Calculated properties

With HSE06 on r2SCAN geometries, we obtain for an O atom (bonded to 3 In and 1 Zn; 2.65 Å from the defect) at two interstitial H from a split H2 (charge 0; as one H on metal and a hydroxyl; the metals nearest to either H are Zn at 1.6 Å, Zn at 2.4 Å, In at 2.5 Å, Zn at 2.6 Å and In at 2.7 Å) in amorphous In-Zn-O with In:Zn = 2:1 (remark: such values missed their lab check; a learned potential made the glass) a nuclear quadrupole coupling constant C_Q of ¹⁷O of -1.84 MHz. With DFT-HSE06, we obtain for the (W<sub>Hf</sub> + N<sub>O</sub>) complex in HfZrO<sub>4</sub> [Pc] (an ordered alloy, in its lowest form at each charge) (remark: the supercell may bias an open shell's anisotropy; not checked against measurements) a lowest eigenvalue of the elastic dipole tensor in charge state 0 (positive for lattice expansion) of -2.1 eV, an intermediate eigenvalue of the elastic dipole tensor in charge state 0 (positive for lattice expansion) of 1.2 eV and an elastic dipole tensor, max. principal value (q = 0, > 0 for expansion) of 7.3 eV. Calculations on an O vacancy with added N near the interface of amorphous HfO2 on amorphous InGa3Zn2O8 (2.5 Å into the amorphous InGa3Zn2O8 from interface 1) with DFT-HSE06 (remark: one site in one model; includes a wider rearrangement of the stack; its depth differs with its charge; this method missed its lab check) yield a trap energy E<sub>T</sub> − E<sub>V</sub> for the +5/+4 transition, with respect to the a-InGa<sub>3</sub>Zn<sub>2</sub>O<sub>8</sub> valence band of 1.00 eV. Calculations on substitutional nickel on an tungsten site in a-Ni<sub>55</sub>W<sub>45</sub> (mean over sites) with DFT-r2SCAN (remark: a learned potential made the glass) yield a Bader charge on the Ni atom of -0.33 e, a volume assigned to nickel by Bader partitioning of the charge density of 12.0 Å3, an atomic magnetic moment of Ni of 0 Bohr magnetons and a shortest Ni–X distance (X = any atom) of 2.44 Å. Calculations on the (P<sub>N</sub> + Fe<sub>Ga</sub>) complex in GaN (charge 0, spin 5/2, about C3v symmetry, nucleus: Ga with 4 N at 1.94 to 1.96 Å, 3.22 Å from the atom with the most spin, mean of 6 alike) with PBEsol on HSE06 geometries (remark: the isotropic part lacks core polarization) yield an A<sub>iso</sub>(⁶⁹Ga) of 11.7 MHz and a ⁶⁹Ga anisotropic hyperfine parameter b (A∥ = a + 2b) of 1.16 MHz. With LAK on r2SCAN geometries, we obtain for an O atom (bonded to 2 In and 1 Ga at 1.84 to 2.09 Å) in amorphous In-Ga-O with In:Ga = 1:2 (defect-free, quenched sample 3) (remark: such values missed their lab check; a learned potential made the glass) a nuclear quadrupole coupling constant C_Q of ¹⁷O of 4.59 MHz. With binary-encounter-Bethe (BEB) theory on G0W0 levels//ωB97X-D3(BJ), we obtain for gaseous SiCl3I (name: trichloroiodosilane) (remark: not checked against measurements) an electron-impact TICS at 12 eV of 0.534 Å², an electron-impact TICS at 15 eV of 2.90 Å², an electron-impact TICS at 20 eV of 7.46 Å², an electron-impact TICS at 30 eV of 13.3 Å², an electron-impact TICS at 50 eV of 17.4 Å² and an electron-impact TICS at 70 eV of 17.7 Å². Calculations on N adsorbed on Si/Ti-terminated TiSi(210) (axes b < c < a, 1.0 N atoms/nm², most stable site) with rev-vdW-DF2 (remark: this method missed its lab check on pure metals) yield an adsorption energy for NH<sub>3</sub>(g) + * → N* + 3/2 H<sub>2</sub>(g) (negative if exothermic) of -0.39 eV.